* orthorhombic WMo3S8 (Pmm2), neutral antisite tungsten on the molybdenum sublattice (WMo) (site 2 of 3), 24-atom supercell, referenced to the pure elements: r2SCAN+D3(BJ) formation energy 0.20 eV
* tetragonal SrAl4 (I4/mmm), germanium-for-aluminum substitution (GeAl) (4-fold site), on 1 of 20 sublattice sites: PBE density of states within about 0.4 eV of the Fermi level 0.291 states/eV per atom
* trigonal MoPb2 (P3112), indium-for-lead substitution (InPb), on 1 of 18 sublattice sites: PET-OMat-S (machine-learned potential) substitution energy -0.74 eV
* tetragonal ZnAlGaSe4 (I-4): PBE mean electronic relative permittivity 6.931, long-wavelength refractive index (mean over directions) 2.633
* trigonal Ti2ZrS6 (P-3m1), neutral sulfur vacancy (VS) (site 1 of 3), supercell of 36 atoms: optB88-vdW (remark: doubtful: the moment doesn't fit the electron count, so bands are partly filled on this k-mesh) net spin moment of the cell 1.131 μB, largest spin moment on one atom 0.286 μB
* tetragonal PdNiSi2 (P4mm), (110) surface plane, 4.6 Å thick film: PBE (remark: doubtful: the k-mesh, or the interpolation on it, may be too coarse) density of states within about 0.2 eV of the Fermi level 0.290 states/eV per atom
* tetragonal HfTa2C3 (I4/mmm), (110) surface plane, 9.0 Å thick film: PBE computed band gap 0.00 eV
* hexagonal CdZn (P-6m2), (11-20) surface plane, 7.3 Å thick film: revPBE surface energy 0.57 J/m2
* monoclinic Fe4Ni3PdB8 (Cm): revPBE formation energy -0.26 eV/atom
* orthorhombic InGa2AlSb4 (Pmm2), neutral antisite gallium on the antimony sublattice (GaSb) (next to 2 Al and 2 Ga), biaxially strained by -1.6% in the (001) plane (tetragonal {001}), cell of 32 atoms, relative to the elemental phases: PBE (remark: doubtful: it includes the strain energy of another functional's geometry) formation energy 1.25 eV
* HfZrS4 (Imma): PBE formation energy -1.56 eV/atom
* CuIn4 (Ccce), (110) surface, 8.2 Å film: r2SCAN (remark: doubtful: it includes the strain energy of another functional's geometry) surface energy 0.61 J/m2